An O atom (neighbours Ga at 1.94 Å (which has 4 O), Zn at 1.98 Å (5 O), In at 2.16 Å (6 O), In at 2.17 Å (6 O); 2.43 Å from the defect) at interstitial H (charge -1; as H on metal; nearest metals Ga at 1.6 Å, Zn at 1.8 Å, Ga at 2.9 Å, In at 3.0 Å and Ga at 3.2 Å) in amorphous InGaZnO4 was studied in HSE06 on r²SCAN geometries (remark: such values missed their lab check; a learned potential made the glass; usually not the lowest form at this charge), where its quadrupole coupling C_Q of ¹⁷O equals 2.45 MHz and its field-gradient asymmetry η equals 0.67. An O atom (bonded to 2 In, 1 Ga and 1 Zn at 1.85 to 2.33 Å) in amorphous In-Ga-Zn-O (In:Ga:Zn = 2:1:1) (quenched, defect-free, sample ID 2) was studied in LAK on r²SCAN geometries (remark: such values missed their lab check; a learned potential made the glass), where its quadrupole coupling C_Q of ¹⁷O equals -2.41 MHz. An O atom (bonded to 1 In, 1 Ga and 2 Zn; 3.42 Å from the defect) at interstitial H (charge -1; as a hydroxyl; nearest metals Zn at 2.4 Å, In at 2.7 Å, In at 2.8 Å, Ga at 2.8 Å and Ga at 3.0 Å) in amorphous In-Ga-Zn-O (In:Ga:Zn = 1:3:2) was studied in r²SCAN (remark: such values missed their lab check; a learned potential made the glass; it may ionize in a larger cell; metals trap two of the electrons, and in HSE06 such forms are almost never as stable as charge +1), where its quadrupole coupling C_Q of ¹⁷O equals 1.17 MHz and its field-gradient asymmetry η equals 0.76. Within HSE06 on r²SCAN geometries, an O atom (bonded to 1 In and 3 Zn at 1.87 to 2.31 Å) in amorphous In-Ga-Zn-O (In:Ga:Zn = 2:1:3) (quenched, defect-free, sample ID 1) (remark: such values missed their lab check; a learned potential made the glass) is found to have a quadrupole coupling C_Q of ¹⁷O of 2.30 MHz.